Calculated properties

Co5 Pb1 [Cmmm] by BEEF-vdW => magnetization M 1.18 Bohr magnetons per atom
C4 P1 V4 W1 [R-3m] by r²SCAN => density 7.619 g cm⁻³, nearest-neighbor distance averaged over all atoms 2.112 Å, lattice parameter along the a axis 3.001 Å, c lattice constant 39.11 Å, ⟨d⟩ from the P site to its 6 NNs 2.518 Å
PuCo2 [Fd-3m] by DFT-LDA (remark: doubtful: the cell is unstable against strain in DFT) => compression modulus 164 GPa
Al3 Ta2 [Cmcm], at p = 5 GPa by OFR2 => DOS near EF (about ±0.2 eV) 0.566 states/eV per atom
Cu1 La2 O6 Pd1 [R-3] by SOGGA (remark: doubtful: it includes the strain energy of another functional's geometry) => enthalpy of formation -2.05 eV atom⁻¹
Ge1 Na2 O4 Pb1 [I222] by HSE => calculated minimum direct band gap 4.288 eV
Ca1 Ge1 Pd1 [P2_1/c], keeping the CaPdSi lattice by HSE => DOS near EF (about ±0.4 eV) 0.313 states/eV per atom
Cd2 Se3 Te1 Zn2 [C2], (001) biaxial strain, ε = +0.5% by HSE => me* 0.11 mₑ
Be2Zn3SSe4 [R3m] by HSE => density 4.654 g cm⁻³, nearest-neighbor distance averaged over all atoms 2.301 Å, lattice parameter along the a axis 3.832 Å, c lattice constant 47.31 Å, ⟨d⟩ from the Be site to its 4 NNs 2.279 Å
Ba1 F6 Os1 [R-3m] by GGA-PBEsol => magnetization M 0.25 Bohr magnetons per atom
C6 Si2 Ta3 Ti1 [P3m1] by MACE-MPA-0 (machine-learned potential) => c44 43.05 GPa, polycrystalline Poisson's ratio ν (Hill average) 0.352, vL (polycrystal) 5.453 km/s, transverse elastic wave velocity in the polycrystal 2.608 km/s, elastic Debye temperature θD 374.3 K
HfMn3Li8 [P3m1] by MACE-MPA-0 (machine-learned potential) (remark: not the ground state) => c44 8.74 GPa, polycrystalline Poisson's ratio ν (Hill average) 0.361, vL (polycrystal) 4.063 km/s, transverse elastic wave velocity in the polycrystal 1.892 km/s, elastic Debye temperature θD 252.2 K